Simulation summary

crystal, space group, theory, result
Na2PdH2, I4/mmm, r2SCAN meta-GGA, calculated density 3.69 g/cm³; decomposition energy ΔE_d (compound minus competing phases) -38 meV/atom; cohesive energy 2.51 eV/atom; DOS at the Fermi level 0.07 per eV per atom
Zr6OsBi2, I4/mmm, r2SCAN meta-GGA, calculated density 9.02 g/cm³; decomposition energy ΔE_d (compound minus competing phases) 185 meV/atom; cohesive energy 5.46 eV/atom; DOS at the Fermi level 0.73 per eV per atom
elpasolite-type K2NaGaF6, Fm-3m, r²SCAN+rVV10, calculated density 3.48 g/cm³; decomposition energy ΔE_d (compound minus competing phases) -49 meV/atom; cohesive energy 4.27 eV/atom
Be1 O6 V2, C222, DFT (PBE), calculated density 3.07 g/cm³; decomposition energy ΔE_d (compound minus competing phases) 28 meV/atom; cohesive energy 6.07 eV/atom
B1 Ca1 Li1 O3, P6_3/m, r2SCAN meta-GGA, calculated density 2.57 g/cm³; decomposition energy ΔE_d (compound minus competing phases) 33 meV/atom; cohesive energy 5.90 eV/atom
Hg1 In3 Pd4, Im-3m, DFT (PBEsol), calculated density 11.80 g/cm³; DOS at the Fermi level 0.34 per eV per atom
N1 Tl1 Zr3, Pm-3m, r2SCAN meta-GGA, calculated density 8.90 g/cm³; decomposition energy ΔE_d (compound minus competing phases) 122 meV/atom; cohesive energy 5.63 eV/atom; DOS at the Fermi level 0.85 per eV per atom
La2TiO3S2, Cm, r2SCAN meta-GGA, calculated density 4.79 g/cm³